Calculated properties

La2ScAl3 [R-3m]
functional: DFT (r2SCAN)
number of electrons in occupied 5d states per La atom: 2.3
occupied La 5d band centre relative to EF: -1.69 eV
number of electrons in occupied 4f states per La atom: 0.1
occupied La 4f band centre relative to EF: -1.06 eV
number of electrons in occupied 3d states per Sc atom: 1.7
occupied Sc 3d band centre relative to EF: -1.21 eV

Rb3CeF7 [No. 8]
functional: hybrid DFT (HSE06)
theoretical VBM–CBM gap: 5.18 eV

Ca5MnBr12 [No. 12]
functional: r2SCAN+U+rVV10
principal component of the electric field gradient at the manganese site: 0.62 ×10²¹ V/m²
EFG asymmetry parameter η at the Mn site: 0.01
absolute value of the nuclear quadrupole coupling constant of manganese: 4.95 MHz
highest pure quadrupole resonance frequency of manganese: 1.49 MHz

Be [No. 229]
functional: DFT (r2SCAN)
absorptive part of the interband relative permittivity at 3 eV: 15
absorptive part of the interband relative permittivity at 5 eV: 15

CaPbMnBr6 [No. 163]
functional: r2SCAN+U+rVV10
occupied Br 4p band center relative to the valence band maximum: -1.76 eV

CrMnGaC [No. 160]
functional: DFT (r2SCAN)
absorptive part of the interband relative permittivity at 3 eV: 15
absorptive part of the interband relative permittivity at 5 eV: 14

YMgRh4Al2 [No. 123]
functional: DFT (r2SCAN)
λ at the reflectance dip: 460 nm
R_min at the reflectivity dip: 41 %

Mg2Ni3Ge [No. 194]
functional: DFT (r2SCAN)
bandwidth of hyperbolic dispersion: 0.00 eV
average interband ε₂ between 800 and 2500 nm: 54

Sc5Pd4Ag [P4/mmm]
functional: DFT (r2SCAN)
remark: metallic, and in good metals electrons carry most of the heat
Pugh's ratio B/G: 3.04
vl: 4.87 km/s
transverse speed of sound: 2.33 km/s
average sound speed v_avg: 2.62 km/s
T_Debye: 296 K
minimum lattice thermal conductivity: 0.76 W/(m K)

hexagonal LaBr3 [P63/m]
functional: r2SCAN+rVV10
mean Bader atomic volume of lanthanum: 20.7 Å3
mean Bader atomic volume of bromine: 33.1 Å3

BaPdF6 [No. 148]
functional: DFT (r2SCAN)
electron density-of-states effective mass: 8.2 m0
conduction band effective density of states Nc at 300 K: 5.9e+20 cm^-3
energy separation to the next conduction band: 0.14 eV
mh*: 5.0 m0
mh* (DOS): 12 m0
effective density of states in the valence band at 300 K: 1.1e+21 cm^-3

C12H16NiO2S8 [No. 2]
functional: r2SCAN+rVV10
number of electrons in occupied 2p states per O atom: 4.4
occupied O 2p band center relative to the valence band maximum: -3.92 eV
number of electrons in occupied 3p states per S atom: 4.0
occupied S 3p band center relative to the valence band maximum: -2.97 eV

AgCdCl6 [P-1]
functional: r2SCAN+rVV10
V/N: 27.0 A^3/atom

K2BaSbH [No. 123]
functional: r2SCAN+rVV10
average electron effective mass: 0.43 m0

Ho2Sb5 [No. 11]
functional: r2SCAN+rVV10
absorptive part of the interband relative permittivity at 3 eV: 18
absorptive part of the interband relative permittivity at 5 eV: 9.3

LaRhPtSn2 [P4/nmm]
functional: DFT (r2SCAN)
V/N: 22.2 A^3/atom

Ta4CuGaC2 [P-6m2]
functional: DFT (r2SCAN)
nearest-neighbour bond length d(Ta–C): 2.16 Å
nearest-neighbour bond length d(Ta–Cu): 2.72 Å
nearest-neighbour bond length d(Ta–Ga): 2.81 Å

Ba2YSb2 [No. 72]
functional: r2SCAN+rVV10
mean Bader effective charge QB of Ba: 1.26 e
mean Bader effective charge QB of Y: 1.40 e
mean Bader effective charge QB of Sb: -1.96 e

Ba3GaO5 [I4/mcm]
functional: hybrid DFT (HSE06)
theoretical VBM–CBM gap: 0.23 eV

La2Cu4Zn3In [No. 115]
functional: DFT (r2SCAN)
bandwidth of hyperbolic dispersion: 0.00 eV
average interband ε₂ between 800 and 2500 nm: 47

HfGaSi [No. 63]
functional: DFT (r2SCAN)
number of electrons in occupied 3p states per Si atom: 2.7
occupied Si 3p band centre relative to EF: -3.81 eV

C16H12N2O5Pb [No. 15]
functional: r2SCAN+rVV10
nearest-neighbour bond length d(H–C): 1.08 Å
nearest-neighbour bond length d(C–O): 1.25 Å
nearest-neighbour bond length d(N–C): 1.32 Å
smallest carbon–carbon separation d_min: 1.36 Å
nearest-neighbour bond length d(N–Pb): 2.55 Å

KCeGaS4 [No. 11]
functional: r2SCAN+SOC
VB spin splitting: 0.00 meV
α (VB spin splitting): 0.00 eV Å
spin splitting of the conduction band: 0.00 meV
spin-splitting strength α in the conduction band: 0.00 eV Å

SrPtAs [No. 109]
functional: DFT (r2SCAN)
density of states at the Fermi energy: 0.36 per eV per atom